compound  case  theory  remark  result
Bi solute at the Σ9 (111)/(-1-15)[1-10] asymmetric tilt GB in fcc Cu  Γ = 1/1.00 atoms/nm²  DFT-r2SCAN  only its sign was checked against measurements  Rice-Wang strengthening energy per solute atom (positive = strengthening, negative = embrittling), solute in its most stable site on either fracture surface -2.09 eV; change in ideal work of separation per area, solute in its most stable free-surface site on either side -0.34 J/m²
Ni in place of an interfacial Sc atom in the Al<sub>3</sub>Sc(111)/Ti(0001) coincidence cell  1 solute per 0.87 nm², 1:4 surface unit cell match, twist angle 0°, Ti strain -1.6% and -1.6%  DFT-r2SCAN  this method missed its lab check; an idealized interface, with no sites tried inside the Ti; the conductor would break within itself first  free-surface minus interface segregation energy per solute atom (Rice-Wang, negative = embrittling), with the solute on the Al<sub>3</sub>Sc fracture surface 0.59 eV; ΔW<sub>sep</sub> (solute on the Al<sub>3</sub>Sc fracture surface) 0.11 J/m²
W substituting for Ni at the Σ5 (210)[001] symmetric tilt grain boundary in CsCl-type NiAl  one solute atom per 0.73 nm²  DFT-PBEsol  not checked against measurements  Rice-Wang strengthening energy per solute atom (positive = strengthening, negative = embrittling), solute in its most stable site on either fracture surface -0.23 eV
W-segregated Ir(111)/TiN(001) coincidence interface  1.02 nm² of interface per solute atom, surface cell ratio 16:11, relative rotation 4.3°, residual TiN strain 3.6% / 0.3%  RPBE  the same calculation in r2SCAN missed its lab check; an idealized interface, with no sites tried inside the TiN  solute-induced change in the work of separation per solute atom in the Rice-Wang model, solute on the Ir side after fracture (negative = embrittling) -0.15 eV
Hf at the coincidence interface of Cu(111) with Ta-terminated trigonal Ta2N(0001)  one solute atom per 0.72 nm², matched at 13:9 surface cells, rotated by 13.9°, Ta2N strained by -1.2% and -1.2%  DFT-r2SCAN  this method missed its lab check; an idealized interface, with no sites tried inside the Ta2N; the conductor would break within itself first  solute-induced change in the work of separation per solute atom in the Rice-Wang model, solute on the Cu side after fracture (negative = embrittling) 0.07 eV; change in the Griffith work of interfacial separation due to the solute (solute on the Cu fracture surface) 0.02 J/m²
silver at the Σ5 (310)[001] symmetric tilt grain boundary in fcc iridium  Γ = 1/0.94 atoms/nm²  RPBE  only its sign in r2SCAN was checked against measurements  change in Griffith work of interfacial separation per solute atom (Rice-Wang, negative if embrittling), solute kept at the site where cleavage finds it -0.59 eV
As substituted for Si at the coincidence interface of bilayer graphene on Pnma NiSi(010)  solute density one per 1.13 nm², 4:21 coincidence cell, 12.6° rotation, graphene strained by 2.4% and 1%  RPBE+D4  the same calculation in r2SCAN missed its lab check; an idealized interface, with no sites tried inside the graphene  free-surface minus interface segregation energy per solute atom (Rice-Wang, negative = embrittling), with the solute on the NiSi fracture surface 0.08 eV
Zn impurity at the (21-31) twin boundary of hcp Ru  Γ = 1/0.93 atoms/nm²  DFT-r2SCAN  only its sign was checked against measurements; the host has moments that may be an artifact  Rice-Wang strengthening energy per solute atom (positive = strengthening, negative = embrittling), solute in its most stable site on either fracture surface -1.26 eV; change in ideal work of separation per area, solute in its most stable free-surface site on either side -0.22 J/m²